[DFT-HSE06] low quartz (SiO2), complex formed by a Ge atom occupying a Si lattice site and a Na interstitial defect (Ge_Si–Na_i), total spin moment of 0 μB in the +1 charge state and 1 μB in the 0 charge state, with a metastable structure in the 0 charge state (remark: one charge is never the lowest (negative U); from an extrapolated curve; such values missed their lab check): Franck–Condon shift dFC in charge state 0, from the geometry of charge state +1 = 2.49 eV, Huang–Rhys factor in charge state 0, starting from the geometry of charge state +1 = 76
[DFT-HSE06] MgZn7Se8 (F-43m), interstitial Ag, an ordered alloy: closest silver–zinc distance, charge state +1 = 2.65 Å
[LAK on r²SCAN geometries] gallium zinc oxide (amorphous, 2 Ga per 1 Zn), O atom (bonded to 2 Ga and 1 Zn; 2.38 Å from the defect) at interstitial H (charge -1; as a hydroxyl; nearest metals Ga at 2.4 Å, Ga at 2.6 Å, Ga at 2.8 Å, Ga at 2.9 Å and Ga at 3.1 Å) (remark: such values missed their lab check; a learned potential made the glass; metals trap two of the electrons): C_Q(¹⁷O) = 4.56 MHz
[transition-state theory with Eckart tunneling on ωB97M-V//ωB97X-D3(BJ)] gas-phase conversion of Cu(acac) to Cu(SiH3)2(acac) by oxidative addition of Si2H6, acac: acetylacetonate (remark: this method missed its lab check on rates; in ωB97M-V at 300 °C it's limited by collisions, so only an upper bound; overstated, as the saddle lies below the reactants; may be far slower at low pressure): log10 k at 100 °C (high-pressure limit, k in cm³ molecule⁻¹ s⁻¹) = -9.5, log10 k at 200 °C (high-pressure limit, k in cm³ molecule⁻¹ s⁻¹) = -9.4, log10 k at 300 °C (high-pressure limit, k in cm³ molecule⁻¹ s⁻¹) = -9.4, log10 k at 400 °C (high-pressure limit, k in cm³ molecule⁻¹ s⁻¹) = -9.4